## Fe4PdNi5 [Pmmm]
GGA-PBEsol results
magnetic moment: 1.42 Bohr magnetons per atom

## Li3SmBi2 [P-3m1]
r²SCAN results
magnetic moment: 0.89 Bohr magnetons per atom

## WCo3 (100) [I4/mmm], 3.6 Å slab
r²SCAN results
magnetic moment: 1.13 Bohr magnetons per atom

## Ca2Cr3O8 (110) [C2/m], 15.3 Å slab
BEEF-vdW results
magnetic moment: 0.46 Bohr magnetons per atom

## LaCe3In2Ge4 [Amm2]
r²SCAN results
magnetic moment: 0.29 Bohr magnetons per atom

## CoNi, (001)-cut slab, ~8 Å slab cut parallel to {10-11} of the hexagonal parent structure, with Ir occupying the outermost Co sites
r²SCAN results
magnetic moment: 0.96 Bohr magnetons per atom

## MnFe3PtNi3 [P4mm]
GGA-PBEsol results
magnetic moment: 1.70 Bohr magnetons per atom

## RuNi2Cu [R3m], (11-20) surface, 3.8 Å film
BLYP results
remark: doubtful
magnetic moment: 0.38 Bohr magnetons per atom

## V2Fe3Si [P6_3/mmc]
GGA-PBEsol results
magnetic moment: 0.76 Bohr magnetons per atom

## Co5Ni (10-10) [P-62m], 3.7 Å slab
r²SCAN results
magnetic moment: 1.78 Bohr magnetons per atom

## Li3SbNi2O6 (010) [C2/m], 8.9 Å slab
HISS results
magnetic moment: 0.33 Bohr magnetons per atom

## NiCu5 (10-10) [P-3m1], 4.3 Å slab
LDA results
magnetic moment: 0.00 Bohr magnetons per atom

## MnNi4Si4Ge2 [C2]
LDA results
magnetic moment: 0.33 Bohr magnetons per atom

## FePt2Ni6 (001) [C2/m], 7.2 Å slab
HSE06 results
remark: doubtful: the cells may be in different spin or electronic states, so their differences needn't come from the stated change
magnetic moment: 1.04 Bohr magnetons per atom

## Fe2Co2PtNi (10-10) [P-3m1], 10.5 Å slab
r²SCAN results
magnetic moment: 1.80 Bohr magnetons per atom

## NiAsO4 [I4_1md]
GAM results
magnetic moment: 0.17 Bohr magnetons per atom